Calculated properties

Mg₂BiN (space group R3̄m), Mg(Bi)⁰, vs. pure elements, 28 atoms/cell by DFT-PBEsol => defect formation energy 0.36 eV
Zr₃MoRh₂ (space group P4/mmm), Va(Rh)⁰, vs. pure elements, 24 atoms/cell by DFT-r2SCAN => defect formation energy 2.66 eV
Co₂PtTe₄ (space group Fd3̄m), Pt(Co)⁰, vs. pure elements, 28 atoms/cell by OFR2 (remark: doubtful: it includes the strain energy of another functional's geometry) => defect formation energy -0.52 eV
MgMn₂Cl₆ (space group C2/m), Cuᵢ⁰, vs. pure elements, 36 atoms/cell by rVV10 (remark: not the ground state) => defect formation energy 2.06 eV
ZnMoO4 (space group C2/m), neutral Kr interstitial, 24-atom cell, from the pure elements by DFT-PBEsol => defect formation energy 2.34 eV
SrMg₄Zn (space group Pmma), Sr(Mg)⁰ (next to 8 Mg, 2 Sr and 2 Zn), vs. pure elements, 24 atoms/cell by PBEsol+SOC (remark: doubtful: it includes the strain energy of another functional's geometry) => defect formation energy 0.49 eV
YNi₄Sb₂ (space group P4₂/mnm), Va(Y)⁰, vs. pure elements, 28 atoms/cell by PET-OMAD-S (machine-learned potential) => defect formation energy 2.61 eV
Pd₂SnSe₃ (space group P3̄), Va(Pd)⁰ (next to 4 Se and 2 Sn), vs. pure elements, 36 atoms/cell by DFT-PBEsol => defect formation energy 1.05 eV
Sr2Zn3InAl4 (space group P-4m2), neutral Al vacancy (site 2 of 3), 30-atom cell, from the pure elements by r²SCAN+SOC (remark: doubtful: it includes the strain energy of another functional's geometry) => defect formation energy 1.55 eV
Ag2CuAl (space group P2/m), neutral C interstitial, 32-atom cell, from the pure elements by DFT-PBEsol => defect formation energy 2.52 eV
CaAg₃Ga₂ (space group P6/mmm), Ga(Ag)⁰, vs. pure elements, 36 atoms/cell by N12 (remark: doubtful: it includes the strain energy of another functional's geometry) => defect formation energy -0.19 eV
AuCu5 (space group Cmmm), neutral Cu vacancy (site 2 of 3), 36-atom cell, Au-rich by PET-MAD-S 1.6 (machine-learned potential) => defect formation energy 1.04 eV
Pb₇Se₃Te₄ (space group Cm), Hᵢ⁰, vs. pure elements, 42 atoms/cell by DFT-PBEsol => defect formation energy 1.44 eV
ZrP2O6F2, neutral O vacancy in a sheet, 33-atom cell, from the pure elements by DFT-r2SCAN => defect formation energy 4.70 eV
Zr₃NbAl₂C₂ (space group P3m1), Va(Al)⁰ (next to 6 Al, 3 Nb and 3 Zr), vs. pure elements, 32 atoms/cell by DFT-r2SCAN => defect formation energy 3.08 eV
In₃Ga₂AlAs₆ (space group Pmm2), Va(Ga)⁰, vs. pure elements, 24 atoms/cell by SCAN+rVV10 (remark: doubtful: it includes the strain energy of another functional's geometry) => defect formation energy 3.50 eV
YSc3In2N6 (space group P2/m), neutral N vacancy (next to 4 In and 2 Sc), 24-atom cell, from the pure elements by DFT-PBEsol => defect formation energy 1.72 eV
TiNb₂WAl₁₂ (space group Cmm2), Nb(Al)⁰ (next to 8 Al, 3 Nb and 1 W), vs. pure elements, 48 atoms/cell by DFT-HSE06 (remark: doubtful: it includes the strain energy of another functional's geometry) => defect formation energy 1.42 eV
Y2VIr3 (space group R-3m), neutral Ir vacancy, 24-atom cell, from the pure elements by DFT-r2SCAN => defect formation energy 3.35 eV
Nb₄GaTe₆Se₂ (space group Imm2), Va(Se)⁰, vs. pure elements, 26 atoms/cell by DFT-r2SCAN => defect formation energy 3.77 eV
Na₂Ba₂UO₂S₄ (space group P1̄), Va(Ba)⁰, vs. pure elements, 44 atoms/cell by DFT-HSE06 (remark: doubtful: it includes the strain energy of another functional's geometry) => defect formation energy 6.23 eV
Fe₃ZnAl₄ (space group P4/mmm), Cᵢ⁰, vs. pure elements, 32 atoms/cell by MACE-MPA-0 (machine-learned potential) => defect formation energy 1.34 eV
Ba₂AgCu (space group R3m), Va(Cu)⁰, vs. pure elements, 28 atoms/cell by DFT-PBEsol => defect formation energy 0.30 eV
Zr4CuP (space group P4/mcc), neutral Cu vacancy, 24-atom cell, from the pure elements by DFT-HSE06 (remark: doubtful: it includes the strain energy of another functional's geometry) => defect formation energy 1.24 eV
Ga₇As₆Sb (space group Cm), Va(As)⁰ (site 6 of 6), vs. pure elements, 42 atoms/cell by r²SCAN-L (remark: doubtful: it includes the strain energy of another functional's geometry) => defect formation energy 3.31 eV
Ta₃W₂N₅ (space group Amm2), Va(N)⁰ (site 1 of 5), vs. pure elements, 50 atoms/cell by PET-MAD-S 1.6 (machine-learned potential) => defect formation energy 1.82 eV
CaLaPTe (space group R3m), neutral La vacancy, 28-atom cell, from the pure elements by MS2 (remark: doubtful: it includes the strain energy of another functional's geometry) => defect formation energy 7.31 eV
GeSi₂ (space group Pm), Geᵢ⁰, Si-rich case, periodic cell with 24 atoms by DFT-PBEsol (remark: doubtful) => defect formation energy 2.93 eV
hexagonal close-packed Rb, Va(Rb)⁰, vs. pure elements, 36 atoms/cell by DFT (LDA) (remark: doubtful: it includes the strain energy of another functional's geometry) => defect formation energy 0.81 eV [measured: Rb (Im-3m): vacancy formation energy = 0.27 eV]
KCaCl₃ (space group Cmcm), Va(Cl)⁰ (site 1 of 2), vs. pure elements, 30 atoms/cell by SevenNet-l3i5 (machine-learned potential) => defect formation energy 2.75 eV
Ga₂B₅N₆As (space group Cm), Va(B)⁰ (site 3 of 5), vs. pure elements, 42 atoms/cell by DFT-PBEsol => defect formation energy 2.72 eV
Na₂AcSbTe₄ (space group P2/m), Teᵢ⁰, vs. pure elements, 32 atoms/cell by PET-OMat-S (machine-learned potential) => defect formation energy 0.47 eV